Calculated properties

## the gas-phase dissociation PtCl2⁻ → PtCl⁻ + Cl
ωB97M-V//ωB97X-D3(BJ) results
remark: not checked against measurements
reaction energy for dissociation at 0 K: 4.93 eV

## bare Mo(110), reaction MoCp2H2 → C10H11Mo* + H* (by C-H scission; MoCp2H2 = bis(cyclopentadienyl)dihydridomolybdenum) at a full inhibitor layer of bis(dimethylamino)dimethylsilane (bound by SiMe2(NMe2)2 → SiC6H17N2* + ½ H2; 2.0 per nm²), 1.54 nm² cell, gas at 10 Pa
transition-state theory on r2SCAN+rVV10 results
remark: not checked against measurements; from a constrained structure, not a true saddle; the inhibitors move aside, over an unknown barrier; the top may be a constrained point on the way into the layer; with estimated vibrations
log10 of the site-normalized net reaction rate in s⁻¹ at 150 °C, with competing channels neglected: -8.8
log10 of the site-normalized net reaction rate in s⁻¹ at 250 °C, with competing channels neglected: -7.3
log10 of the site-normalized net reaction rate in s⁻¹ at 350 °C, with competing channels neglected: -6.3

## amorphous-phase InGaZnO4, Ga atom (neighbours O at 1.82, 1.82, 1.87 and 1.89 Å; nearest metal Ga at 2.93 Å; 2.61 Å from the defect) at interstitial H (charge +1; as a hydroxyl; nearest metals Ga at 2.4 Å, Zn at 2.6 Å, Ga at 2.6 Å, Ga at 3.1 Å and Zn at 3.1 Å)
r2SCAN meta-GGA results
remark: not checked against measurements; a learned potential made the glass; without the cell's charged background, about 0.2 eV higher per unit of positive charge; with the core hole its sign may differ
initial-state Ga 1s core-level binding energy shift relative to the Ga average in the defect-free film: 0.42 eV
change in the atom's initial-state Ga 1s binding energy on introducing the defect: 0.49 eV

## ZnEt2 adsorbed on bare β-Ga2O3(010), coverage 0.73 per nm², intact
RPBE-D3//r2SCAN+rVV10 results
remark: not checked against measurements; the surface is metastable, as it has a lower form; at best metastable, as a reacted form is lower in r2SCAN+rVV10
adsorption energy, defined as E(adsorbate/surface) − E(surface) − E(free adsorbate): -1.53 eV

## Mn + Ru system (two neutral atoms in free space), lowest electronic state found, spin-unrestricted
scalar-relativistic r2SCAN results
mean-square total spin ⟨S²⟩ at a distance of 2 Å: 5.41

## gas-phase reaction Al(Me-amd)(CH3)2 → Al(Me-amd)(CH3) + CH3, Me-amd: N,N'-dimethylacetamidinate
PBE0-D3(BJ) results
remark: not checked against measurements
enthalpy change for the reaction at 298 K: 342.9 kJ mol⁻¹
reaction entropy at 298 K and 1 bar: 160 J/(mol K)

## MoSi2, step along [1-11] on the (110) surface, C11b structure, unreconstructed, one layer high, from the vicinal (3 2 -1) surface with terraces 9.8 Å wide, lowest-energy edge termination in PBEsol at midway chemical potentials, whose least coordinated atom is Si with 5 neighbours, stoichiometric, for the Mo atom with 7 neighbours within 3.13 Å
DFT (PBEsol) results
displacement Δz from the ideal bulk site along the outward normal of the vicinal surface: -0.11 Å
mean signed deviation of bond lengths from their bulk values: -2.2 %
ε_d − E_F (occupied states only): -2.29 eV

## the reaction MoBr* + H* → Mo* + HBr* on Si-terminated Mo3Si(110)
RPBE//rev-vdW-DF2 results
remark: this method puts whole depositions too far uphill
ΔE of reaction with adsorbates at infinite separation: 1.87 eV

## m-hafnium oxide, C_O, on the O site with 3 Hf neighbours at a mean 2.08 Å, net spin 0 μB at charge +4 and 1 μB at charge +3, in a metastable form at charge +3
HSE06 hybrid DFT results
remark: it has rearranged away from the named sites; such barriers missed their lab check, and real ones can be far lower
classical activation energy for electron capture at charge +4, from the CC diagram: 1.19 eV
Marcus barrier height for electron trapping at the defect with charge +4: 0.39 eV

## bare Cu(111), tricarbonyl(trimethylenemethane)ruthenium adsorbed on a full inhibitor layer of butylamine (bound by BuNH2 → C4H10N* + ½ H2; 6.1 per nm²), 1.48 nm² cell, gas at 10 Pa
transition-state theory on rev-vdW-DF2//r2SCAN+rVV10 results
remark: not checked against measurements; with estimated vibrations
log10(θ) at adsorption-desorption equilibrium for the intact molecule, 250 °C, reactions ignored: -12.1

## the gas-phase reaction Al(C2H5)2Cp → AlCp + CH3CH2CH2CH3
PBE0-D3(BJ) results
remark: not checked against measurements
enthalpy change for the reaction at 298 K: 19.7 kJ mol⁻¹
reaction entropy at 298 K and 1 bar: 127 J/(mol K)

## gas-phase EI fragmentation GeH(OH)3 + e⁻ → [Ge(OH)3]⁺ + H + 2e⁻
CCSD(T)//ωB97X-D3(BJ) results
remark: not checked against measurements
thermochemical threshold E_th(0 K): 11.22 eV

## amorphous oxide with a metal composition of In:Ga:Zn = 1:1:2, O atom (bonded to 1 In, 1 Ga and 1 Zn; to 1 In, 1 Ga and 2 Zn without the defect; 3.62 Å from the defect) at interstitial H (charge -1; as a hydroxyl; nearest metals Ga at 2.3 Å, Zn at 2.4 Å, Zn at 2.5 Å, Zn at 2.5 Å and In at 3.1 Å)
r2SCAN meta-GGA results
remark: such values missed their lab check; a learned potential made the glass; it may ionize in a larger cell; metals trap two of the electrons, and in HSE06 such forms are almost never as stable as charge +1
¹⁷O NMR quadrupolar coupling parameter C_Q: 4.41 MHz
quadrupole asymmetry parameter η: 0.45

## rhombohedral ordered PbZr0.5Ti0.5O3 in R3m, Nb_Ti
HSE06 hybrid DFT results
remark: this charge state isn't settled
closest niobium–oxygen distance, charge state +1: 1.90 Å
Nb displacement from the ideal lattice site, charge state +1: 0.04 Å
closest niobium–oxygen distance, charge state 0: 1.90 Å
Nb displacement from the ideal lattice site, charge state 0: 0.04 Å

## the gas-phase ion-pair formation e⁻ + InCl2(StBu) → InCl2⁻ + StBu⁺ (rearranged) + e⁻
r2SCAN-D4//ωB97X-D3(BJ) results
remark: not checked against measurements
thermochemical threshold E_th(0 K): 5.82 eV

## cubic AlSb (aluminum antimonide) in F-43m, Ge_Al, charge +1, no free-carrier scattering, 1e20 defects/cm³
HSE06 (partly with r2SCAN force constants) + T-matrix and Boltzmann transport results
remark: the same calculation in r2SCAN missed its lab check on dopants that give free carriers
lattice thermal conductivity κ_L at 300 K in the mass-only approximation for defect scattering: 51.1 W/m·K

## orthorhombic La3 Sn7 in Cmmm, r2SCAN structure, axes a < c < b
HSE06 hybrid DFT results
ρλ along the a axis at constant λ: 20.1 ×10⁻¹⁶ Ω m²
ρ₀λ product along b (constant mean free path approximation): 31.4 ×10⁻¹⁶ Ω m²
ρλ along the c axis at constant λ: 24.1 ×10⁻¹⁶ Ω m²
ρλ (constant λ, from direction-averaged σ): 24.4 ×10⁻¹⁶ Ω m²

## Si dangling bond backed by two O and one Si near the SiO2/Si(110) interface, 1.4 Å into the amorphous SiO2 from interface 1, total charge 0, reaction: Si• + NH3 → Si-NH2 + H
HISS results
remark: one path at one site in one model; the released atom ends up bonded, not free; an end point may not be fully relaxed; more than one step, with one saddle converged; the path dips below its end; not checked against measurements
reverse barrier: 0.64 eV

## K + As system (two neutral atoms in free space), lowest electronic state found, positive if the As end is positive
scalar-relativistic r2SCAN results
μ at 1.1 Å separation: -4.76 D
μ at 1.2 Å separation: -4.99 D
μ at 1.3 Å separation: -5.21 D
μ at 1.4 Å separation: -5.42 D
μ at 1.5 Å separation: -5.61 D
μ at 1.6 Å separation: -5.78 D

## one Rh atom on free-standing monolayer 1H-MoS2 with a vacancy of one Mo and three of its S neighbours (cut from the upper face)
HSE06+rVV10 on r2SCAN+rVV10 geometries results
remark: the same calculation in r2SCAN+rVV10 missed its lab check
depth of the deepest binding site below the free-atom energy (positive if bound): 6.24 eV
energy at the most stable site relative to an adatom on the pristine sheet: -3.60 eV

## the aqueous cleavage of the Si-H bond of SiH(SiH3)2-H (a cluster model of silicon) by water, 1 further explicit water, in pure water, direct path with no adduct
r2SCAN-D4/SMD//B3LYP-D4 results
remark: this method missed its lab check
Gibbs free energy of the reactant complex relative to the separated reactants at 25 °C: 19.4 kJ mol⁻¹
ΔG‡ vs. separated reactants (Si–O formation, Si–H cleavage, 2 H transfers, 25 °C): 143.3 kJ mol⁻¹
ΔG(separated reactants → product complex) at 25 °C: -28.0 kJ mol⁻¹

## HfSe2 monolayer supported on a polar α-In2Se3-like Ga2Se3 monolayer, 1×1 on 1×1 cells, the polar layer strained to fit, the polar layer's dipole towards HfSe2, which lies on its fourfold side
HSE06 on r2SCAN+rVV10 geometries results
remark: not checked against measurements
E_VBM − E_vac(top) at 0.28 of the way from Γ to M: -5.238 eV
projected weight of the highest-energy valence band state on layer 1 from the bottom: 100 %
projected weight of the highest-energy valence band state on layer 2 from the bottom: 0.00 %
conduction band minimum at M relative to the top vacuum level: -4.830 eV
CBM weight on layer 1 from the bottom: 1 %
CBM weight on layer 2 from the bottom: 99 %

## amorphous oxide with a metal composition of In:Ga:Zn = 2:3:1, O atom (neighbours Ga at 1.85 Å (which has 4 O), In at 2.09 Å (5 O), In at 2.17 Å (5 O); 2.74 Å from the defect) at an O vacancy holding one H (charge -1; as H on metal; the missing O was bonded to 2 In, 1 Ga and 1 Zn; nearest metals In at 1.5 Å, In at 1.8 Å, In at 2.6 Å, In at 2.8 Å and Ga at 3.4 Å)
LAK ΔSCF on r2SCAN geometries results
remark: not checked against measurements; a learned potential made the glass; metals trap two of the electrons, and in HSE06 such forms are almost never as stable as charge +1; without the cell's charged background, about 0.2 eV higher per unit of positive charge
XPS chemical shift ΔE_b of the O 1s level relative to its mean in the defect-free film: 0.35 eV

## product complex of the gas-phase ligand exchange MoH2Cp2 + BCl3 → MoHCp2Cl + BHCl2, singlet
r2SCAN-D4//ωB97X-D3(BJ) results
remark: not checked against measurements
298 K enthalpy referenced to the isolated reactants: -39.9 kJ mol⁻¹